First-principles data

## ScInHfS5 in P63mc
r2SCAN+rVV10 results
formation energy per atom: -1.51 eV/atom

## trigonal NaAlTe2 in P3121, No. 152, (10-10) face
DFT-r2SCAN results
surface energy: 0.30 J m-2

## orthorhombic ZrRuP2 in Pbcn, No. 60
r2SCAN+rVV10 results
formation energy per atom: -0.99 eV/atom

## Na4Li2ZrTi3Te9 in P3m1
DFT-r2SCAN results
remark: the magnetic order is undecided
maximum magnetic moment on an individual atom: 0.97 μ_B
J_s: 0.08 T
magnitude of the spin polarisation P at the Fermi energy: 71 %
energetic preference for ferromagnetism over the lowest-lying alternative ordering: 0.0 meV per magnetic atom

## monoclinic Cs4TeS5 in P21/m, No. 11
DFT-r2SCAN results
calculated E_gap: 1.77 eV

## monoclinic La2MgPtSe5 in P21, No. 4
r2SCAN+rVV10 results
formation energy per atom: -1.68 eV/atom

## GaO in Pbca, no spin
DFT-r2SCAN results
volume per atom: 14.3 Å^3/atom

## FeCo2B in Pnma
revTPSS results
formation energy per atom: -0.24 eV/atom

## La7Ti4OsO21 in P-3c1
r2SCAN+U results
rigidity modulus: 75 GPa
elastic modulus (E): 192 GPa

## monoclinic Ni3RuSb3 in Cc, No. 9
r2SCAN+rVV10 results
volume per atom: 16.2 Å^3/atom

## orthorhombic Fe2MoO6 in Pbcn, No. 60
r2SCAN+U results
formation energy per atom: -1.78 eV/atom

## Cu3Co4O7 in R3m
DFT-HSE06 results
volume per atom: 10.1 Å^3/atom

## cubic HgCd3Te4 in P-43m, No. 215, reaction: release_Cd
the RPA on a reaction (on r2SCAN's orbitals) results
RPA reaction energy for releasing solid Cd: 1.03 eV per Cd atom

## rhombohedral MnHfO3 in R-3, No. 148
DFT-r2SCAN results
formation energy per atom: -2.99 eV/atom

## triclinic SrBS3 in P-1, No. 2, no spin
DFT-r2SCAN results
formation energy per atom: -1.20 eV/atom

## rhombohedral Zr6MnRu3Al2O2 in R-3m, No. 166, double counting: fixed, bands: r2scan, kelvin: 600
r2SCAN+DMFT at 600 K with a fixed double counting, paramagnetic results
gap in the paramagnetic DMFT spectral function: 0.0 eV
long-lived local magnetic moment (DMFT): 1.33 μ_B
DMFT instantaneous local magnetic moment: 2.45 μ_B

## monoclinic Ag2PdAl in P21, No. 4
DFT-r2SCAN results
theoretical density: 9.12 g/cm^3
energy relative to competing phases: 26 meV atom⁻¹
cohesive energy E_c: 3.79 eV/atom

## monoclinic Sn2Sb2O6(C2O4) in C2/m, No. 12
r2SCAN+U+rVV10 results
volume per atom: 14.9 Å^3/atom

## Co4Ni in P213
DFT-r2SCAN results
volume per atom: 10.9 Å^3/atom

## Zn3HfPN5 in Cc
r2SCAN+rVV10 results
calculated E_g^dir: 2.69 eV

## tetragonal Ni2Pd6Te in I4/mmm, No. 139
DFT-PBEsol results
theoretical density: 11.04 g/cm^3
N(E_F): 1.24 per eV per atom

## monoclinic Tl6Se2S in C2/m, No. 12
HSE06+D3 results
formation energy per atom: -0.36 eV/atom

## monoclinic InSbTe3 in P21/m, No. 11
r2SCAN+rVV10 results
theoretical density: 6.39 g/cm^3
cohesive energy E_c: 2.85 eV/atom
N(E_F): 0.042 per eV per atom

## trigonal InMoO in P-3, No. 147
DFT-r2SCAN results
volume per atom: 17.4 Å^3/atom